Calculated properties

MoCsN₂ (space group Pbcm), neutral nitrogen vacancy (V_N)
functional: DFT-r2SCAN
M_tot(with vacancy) − M_tot(pristine): 0.00 μB

double perovskite MnNiNd₂O₆, neutral manganese vacancy (V_Mn)
functional: r2SCAN+U
remark: 4f moments left out
M_tot(with vacancy) − M_tot(pristine): -7 μB

Sn₆PdSr₂ (space group Cmce), neutral strontium vacancy (V_Sr)
functional: DFT-r2SCAN
M_tot(with vacancy) − M_tot(pristine): 0.00 μB

GaSc₂P (space group Cmcm), neutral gallium vacancy (V_Ga)
functional: DFT-r2SCAN
M_tot(with vacancy) − M_tot(pristine): 0.99 μB